Computed values

HCOOH* → COOH* + H* on Ru(0001) already carrying 2.9 × 10¹⁴ PF3/cm², surface cell area 1.02 nm² by harmonic transition-state theory on optB88-vdW//rev-vdW-DF2 (remark: the same calculation in rev-vdW-DF2 missed its lab check on clean surfaces' barriers; any barrier to entering the layer is left out) → log10(sr) at 300 °C, with sr the reactive sticking coefficient without blocking by the layer 0.0
zinc-blende GaP, titanium-for-gallium substitution (Ti_Ga), charge 0, spin 1/2, about D2 symmetry, nucleus: Ga with 4 P at 2.36 Å, 3.87 Å from the atom with the most spin, mean of 4 alike by r2SCAN on HSE06 geometries → Voronoi atomic spin population ρ 0.009 electrons
O at an interstitial site in a-InGaZnO4, at a site where it rests at charge 0 as a peroxide ion, with O bonded to Ga at 1.94 Å, Ga at 2.32 Å, and O bonded to Ga at 1.89 Å, Zn at 2.27 Å, Zn at 2.36 Å, Fermi level at the conduction band minimum, against ½O2 by DFT-r2SCAN (remark: a learned potential made the glass; not checked against measurements, and a related check on crystals missed; one site in one model) → formation energy in charge state -2 -1.07 eV
the aqueous cleavage of the Si-P bond of SiF3-PH2 (a cluster model of phosphorus-doped silicon) by HF, 3 further explicit waters, etchant at 1 mol/L, associative path by ωB97M-V/C-PCM//B3LYP-D4 (remark: this method missed its lab check) → Gibbs free energy barrier at 25 °C (largest rise from the reactants or any preceding minimum) 42.6 kJ mol⁻¹, log₁₀(k_TST/s⁻¹) per bond (25 °C, [etchant] = 1 M) 5.3
m-ZrO2, complex formed by a hafnium-for-zirconium substitution and a native oxygen interstitial (Hf_Zr–O_i), charge -1, spin 1/2, about C1 symmetry, nucleus: Hf with 7 O at 2.05 to 2.26 Å, part of the defect, 3.23 Å from the atom with the most spin by DFT-HSE06 (remark: this charge is never the stable one) → Voronoi atomic spin population ρ -0.005 electrons, d contribution to the site's PAW-sphere spin magnetisation -0.005 electrons
Ga2O3 with an amorphous structure, O atom (bonded to 3 Ga at 1.82 to 1.95 Å) (the higher in coupling of 2 such), defect-free quenched configuration #8 by DFT-r2SCAN (remark: such values missed their lab check; a learned potential made the glass) → electric quadrupole coupling constant C_Q of the O-17 nucleus 5.56 MHz, quadrupole asymmetry parameter η 0.52
gas-phase reaction CH2CCHNH2 → CHCCHNH2 + H by r2SCAN-D4//PBE0-D3(BJ) (remark: not checked against measurements) → enthalpy of reaction at 298 K 341.8 kJ mol⁻¹
amorphous In-Ga mixed oxide with a molar In-to-Ga ratio of 1:5, O atom (bonded to 1 In and 2 Ga at 1.90 to 2.26 Å), defect-free quenched configuration #4 by DFT-r2SCAN (remark: such values missed their lab check; a learned potential made the glass) → electric quadrupole coupling constant C_Q of the O-17 nucleus 1.80 MHz, quadrupole asymmetry parameter η 0.63
Mo on Cu sites at the (211) twin boundary in θ-CuAl2, 1 solute atom per 0.74 nm² by DFT-r2SCAN (remark: not checked against measurements) → E_seg,min (from a substitutional site in bulk CuAl2, negative if bound) -0.79 eV
PtSi in Pnma, free-standing 0.98 nm diameter [100] nanowire, 28 atoms per repeat, as Pt14Si14, 300 K, current along the wire by PBEsol on rescaled r2SCAN geometries (remark: not checked against measurements; partly reconstructed from the ideal cut) → ballistic conductance Gb 3.08 G₀, ballistic Landauer conductance per cross-sectional area G/A 0.320 ×10¹⁵ S/m², area-normalized ballistic conductance relative to bulk 0.712, (σ/τ)/(σ/τ)_bulk at equal constant τ 0.403
O_N substitutional defect near the Al2O3/GaN(0001) interface, interface 1 (Al2O3 on Ga-polar GaN(0001)), 0.9 Å into the GaN by DFT-HSE06 (remark: one site in one model; a metastable level; this method missed its lab check) → thermodynamic charge transition level ε(0/-1) referenced to the GaN valence band maximum 2.80 eV
Rh(CO)2 adsorbed on Rh(100) by optB88-vdW//rev-vdW-DF2 (remark: the same calculation in rev-vdW-DF2 missed its lab check) → ΔEf [Rh(s), CH4(g), H2O(g), H2(g) reference] 1.88 eV
F⁻-mediated splitting of SiH2(OH)-GeH3 (SiGe model cluster) at its Si–Ge bond under aqueous conditions, 3 additional explicit H₂O, etchant at 1 mol L⁻¹, associative reaction path by PBE0-D3(BJ)/SMD//B3LYP-D4 (remark: this method missed its lab check; rough, as its top isn't a saddle; ωB97M-V's barriers for Ge and SiGe are far above those from measured etch rates) → Gibbs free energy barrier at 25 °C (largest rise from the reactants or any preceding minimum) 37.3 kJ mol⁻¹, log₁₀(k_TST/s⁻¹) per bond (25 °C, [etchant] = 1 M) 6.3
wurtzite ZnO in P63mc, Ag on Zn's site next to Ga on Zn's site, charge +1, spin 1/2, about C1 symmetry, nucleus: O with 3 Zn at 1.93 to 1.99 Å and 1 Ag at 2.08 Å, 2.08 Å from the atom with the most spin by PBEsol on HSE06 geometries → a_iso(¹⁷O) -10.3 MHz, anisotropic ¹⁷O hyperfine coupling constant b (A∥ = a + 2b) -21.1 MHz, ¹⁷O quadrupole coupling constant -1.59 MHz, Voronoi atomic spin population ρ 0.133 electrons
H-covered GaN(000-1), reaction SiH2(g) + H* → SiH3* (insertion in a surface bond) at a surface N atom, H on three top atoms in four, 1.05 nm² cell by transition-state theory on ωB97M-V//r2SCAN+rVV10 (remark: not checked against measurements) → log10(k/s⁻¹) from the adsorbed state at 700 °C -2.1, log10(k/s⁻¹) from the adsorbed state at 900 °C 0.7, log10(k/s⁻¹) from the adsorbed state at 1100 °C 2.6
alpha-quartz SiO2 in P3_221, complex formed by a carbon-for-silicon substitution and a zirconium-for-silicon substitution (C_Si–Zr_Si), charge -1, spin 1/2, about C1 symmetry, nucleus: C with 3 O at 1.31 to 1.38 Å, part of the defect and with the most spin by PBEsol on HSE06 geometries (remark: a lower, rearranged state exists) → carbon-13 contact hyperfine coupling 372 MHz, ¹³C anisotropic hyperfine parameter b (A∥ = a + 2b) 62.4 MHz, Voronoi atomic spin population ρ 0.599 electrons